Computed values

- SiO$_{2}$ (0 1 0) (space group Pna2$_{1}$, no. 33), 14.1 Å film: r2SCAN (remark: doubtful: it includes the strain energy of another functional's geometry) surface energy 2.1 J/m2 [experimental value: SiO2 (amorphous): mean surface energy 0.26 J/m² (siloxane (Si-O-Si) surface)]
- Si$_{2}$CGe (11$\bar{2}$0) (space group P3m1, no. 156), 8.5 Å film: PBE (remark: doubtful: it includes the strain energy of another functional's geometry) surface energy 0.2 J/m2
- Ge$_{2}$N$_{2}$O (1 1 0) (space group Imm2, no. 44), 11.8 Å film: PBE surface energy 1.5 J/m2
- bcc W (1 1 1), 5.5 Å film: revPBE (remark: doubtful: it includes the strain energy of another functional's geometry) surface energy 3.4 J/m2 [experimental value: W (Im-3m): mean surface energy 2.8 J/m² (solid-vapor surface)]
- TiMgO$_{3}$ (1 0 0) (space group C2/m, no. 12), 19.0 Å film: PBE surface energy 0.2 J/m2
- BeAu (0 0 1) (space group P2$_{1}$3, no. 198), 7.0 Å film: PBE+SOC (remark: doubtful: it includes the strain energy of another functional's geometry) surface energy 1.1 J/m2
- orthorhombic BaF$_{2}$ (0 1 0) (space group Pnma, no. 62), 4.1 Å film: PBEsol (remark: doubtful: it includes the strain energy of another functional's geometry) surface energy 0.4 J/m2 [experimental value: BaF2 (Fm-3m): surface energy 0.28 J/m² (experimental)]
- zinc-blende TaC (1 1 0), 6.8 Å film: PBEsol surface energy 2.4 J/m2 [experimental value: TaC (phase not stated): mean surface energy 1.29 J/m² (1373 K)]
- CdMg$_{2}$ (0 0 1) (space group Cmcm, no. 63), 7.6 Å film: SevenNet-0 (machine-learned potential) surface energy 0.5 J/m2
- In$_{3}$As$_{2}$Sb (1 0 0) (space group I$\bar{4}$m2, no. 119), 4.4 Å film: PET-OMAD-S (machine-learned potential) surface energy 0.4 J/m2
- MoWB$_{4}$ (11$\bar{2}$0) (space group R3m, no. 160), 7.5 Å film: PET-MAD-S 1.6 (machine-learned potential) surface energy 3.0 J/m2
- HfTaC2 (space group R-3m), (10-10) surface, 5.6 Å film: PBE surface energy 3.6 J/m2
- S phase (Al$_{2}$CuMg), (0 1 0) surface plane, 9.2 Å film: r2SCAN (remark: doubtful: it includes the strain energy of another functional's geometry) surface energy 1.1 J/m2
- C54 TiSi2 (space group Fddd), (010) surface, 4.1 Å film: PET-OMAD-S (machine-learned potential) surface energy 2.3 J/m2
- TiNbSi4 (space group Amm2), (010) surface, 3.5 Å film: PBE (remark: doubtful: it includes the strain energy of another functional's geometry) surface energy 2.0 J/m2
- RuPbO$_{4}$ (1 0 0) (space group P$\bar{4}$2$_{1}$m, no. 113), 9.5 Å film: MACE-MPA-0 (machine-learned potential) surface energy 0.3 J/m2
- alpha-TiO (space group C2/m), (100) surface, 16.7 Å film: r2SCAN (remark: doubtful: it includes the strain energy of another functional's geometry) surface energy 2.5 J/m2
- GaZr$_{2}$ (1 0 0) (space group I4/mcm, no. 140), 13.2 Å film: PET-MAD-S 1.6 (machine-learned potential) surface energy 2.2 J/m2
- gamma-AlH$_{3}$ (0 1 0), 11.0 Å film: PBEsol surface energy 0.5 J/m2
- InAl$_{2}$AsBi$_{2}$ (0 1 0) (space group Cm, no. 8), 8.9 Å film: LAK (remark: doubtful: it includes the strain energy of another functional's geometry) surface energy 0.4 J/m2
- rock-salt SnTe (space group Fm-3m), (001) surface, 18.9 Å film: revPBE (remark: doubtful: it includes the strain energy of another functional's geometry) surface energy 0.1 J/m2
- NiPdGeSi (1 0 0) (space group Pmn2$_{1}$, no. 31), 3.4 Å film: LDA (remark: doubtful: it includes the strain energy of another functional's geometry) surface energy 1.7 J/m2
- Lu$_{2}$S$_{3}$ (0001) (space group R$\bar{3}$c, no. 167), 6.0 Å film: r2SCAN surface energy 1.0 J/m2
- ZnCdO$_{2}$ (11$\bar{2}$0) (space group R3m, no. 160), 6.9 Å film: PBE surface energy 0.6 J/m2
- SnNi$_{2}$Mg (1 1 0) (space group Fm$\bar{3}$m, no. 225), 6.6 Å film: PBE surface energy 1.0 J/m2
- VO$_{2}$ (0 0 1) (space group Pnma, no. 62), 4.2 Å film: PET-OMat-S (machine-learned potential) surface energy 0.8 J/m2
- rock-salt SrS (space group Fm-3m), (001) surface, 11.8 Å film: r2SCAN (remark: doubtful: it includes the strain energy of another functional's geometry) surface energy 0.4 J/m2
- CaLi$_{2}$SiO$_{4}$ (1 0 0) (space group I$\bar{4}$2m, no. 121), 10.0 Å film: MACE-MPA-0 (machine-learned potential) surface energy 1.0 J/m2
- Al$_{3}$GaPAs$_{3}$ (0 1 0) (space group Cm, no. 8), 6.0 Å film: PBE surface energy 0.8 J/m2
- Pd (0 0 1) (space group Fm$\bar{3}$m, no. 225), 5.9 Å film: PBE surface energy 1.5 J/m2 [experimental value: Pd (fcc, Fm-3m): mean surface energy 2.1 J/m²]
- Cd4SSe3 (space group Cm), (010) surface, 8.5 Å film: PET-OMAD-S (machine-learned potential) surface energy 0.3 J/m2
- Ag (space group Fm-3m), (111) surface, 12.0 Å film: PET-MAD-S 1.6 (machine-learned potential) surface energy 0.9 J/m2 [experimental value: Ag (Fm-3m): mean surface energy 1.14 J/m²]